r²SCAN predicts that a neutral V_Ge center in GeSb2Te4 (R-3m) (28-atom cell) has an electronic DOS in a window of about ±0.4 eV centered on the Fermi energy of 0.413 states/eV per atom.
PET-OMat-S (machine-learned potential) gives a neutral V_Ta center in anti-CdI2-type Ta2C (27-atom cell, C-rich) a formation energy E_f of 3.27 eV.
PBE predicts that the (0001) surface plane of Mg3Au intermetallic (P63/mmc) (17.1 Å film) has an electronic DOS in a window of about ±0.2 eV centered on the Fermi energy of 0.344 states/eV per atom.
rigid-ion Morse (force field) gives the (001) surface of ZnSn2O5 (Cmcm) (15.4 Å film) an E_surf of 2.00 J/m^2.
PBEsol predicts that the (110) surface of fluorite-type LuH2 (Fm-3m) (7.0 Å film) has a height difference between the highest and lowest nuclei in the film of 5.465 Å and a minimum interatomic distance of 2.024 Å.
LDA gives a V2CO(11-20) slab (R-3m) (5.8 Å film) a work function φ of 4.18 eV.
LDA gives the cobalt nickel silicide Co3Ni2Si10 (C2/m) (remark: doubtful: it includes the strain energy of another functional's geometry) a ΔEf of -0.58 eV/atom.
HSE06@PBE gives an ordered Mg0.5Zn0.5O(010) slab (C2/m) (6.1 Å film) an E_vac − E_CBM of 3.67 eV.
MACE-MPA-0 (machine-learned potential) predicts that a MoGeSi(110) slab (I4mm) (6.8 Å film) has an E_surf of 1.59 J/m^2.
PBEsol predicts that the (100) surface plane of KIn2Ga2 intermetallic (I4/mmm) (6.9 Å film) (remark: doubtful) has an electronic DOS in a window of about ±0.2 eV centered on the Fermi energy of 0.465 states/eV per atom.
LDA predicts that the (0001) surface of hcp Mn (P63/mmc) (12.0 Å film) (remark: doubtful) has a work function φ of 5.01 eV. Experimentally, Mn (I-43m) has a work function of 3.8 eV (photoelectric).
PBEsol predicts that the (100) surface plane of magnesium mercury zinc telluride MgHgZnTe3 (Imm2) (4.5 Å film) has an E_surf of 0.24 J/m^2.